First-principles data

Crystal & Space group & Case & Functional & Remark & Energy of formation [eV/atom] & measured \\
\hline
SbSO & I4/mmm & - & DFT-HSE06 & doubtful: it includes the strain energy of another functional's geometry & -0.6 & - \\
Cu$_4$ZrSnS$_6$ & Cm, No. 8 & - & DFT (LDA) & doubtful: it includes the strain energy of another functional's geometry & -0.6 & - \\
Al$_3$Cu$_2$Co$_2$ & C2/m, No. 12 & - & DFT (LDA) & doubtful: it includes the strain energy of another functional's geometry & -0.2 & - \\
In4Al2N3Sb3 & P3m1 & - & PET-OMat-S (machine-learned potential) & - & 0.0 & - \\
TaZnGa2 & P4/mmm & - & MACE-MPA-0 (machine-learned potential) & - & -0.1 & - \\
Au$_7$In$_2$Ga$_2$ & C2/m, No. 12 & - & DFT-PBEsol & - & -0.1 & - \\
Nb6Sn2As & P-62m & - & DFT-r2SCAN & - & -0.3 & - \\
Ga$_3$Al$_3$P$_4$N$_2$ & P3m1, No. 156 & - & DFT (LDA) & doubtful: it includes the strain energy of another functional's geometry & -0.5 & - \\
NaSr$_3$Pd & I4mm, No. 107 & - & AM05 & - & -0.2 & - \\
SnV$_2$S$_6$ & C2/m, No. 12 & ferromagnetic & DFT (LDA) & doubtful: it includes the strain energy of another functional's geometry & -0.9 & - \\
Fe$_3$MnSi$_4$ & R3, No. 146 & - & DFT-PBEsol & - & -0.6 & - \\
Zn4SnS5 & R-3m & - & DFT-r2SCAN & - & -0.6 & - \\
copper germanium sulphide & Cm, No. 8 & ordered variant in Cm & PET-OMat-S (machine-learned potential) & - & -0.3 & Cu2GeS3 (Cc): formation enthalpy = -213.7 kJ/mol (298 K, EMF) \\
HfMoVS$_6$ & P312, No. 149 & - & vdW-DF-C09 & - & -1.3 & - \\
Sc$_4$SnTe$_3$ & Pm$\bar{3}$m, No. 221 & - & DFT-HSE06 & doubtful: it includes the strain energy of another functional's geometry & -1.1 & - \\
NdBiTe & P4/nmm & - & DFT-r2SCAN & - & -1.3 & - \\